Calculated properties

| Formula | Symmetry | Theory | Remark | Result |
|---|---|---|---|---|
| Co2F6Sr | #162 | r2SCAN+U | - | average phonon frequency of the Sr atoms 138 1/cm; average phonon frequency of the Co atoms 219 1/cm; average phonon frequency of the F atoms 271 1/cm |
| AgCoF8Ni2 | #65 | r2SCAN+U | without LO-TO splitting | maximum zone-center phonon frequency (no LO-TO splitting) 512 1/cm |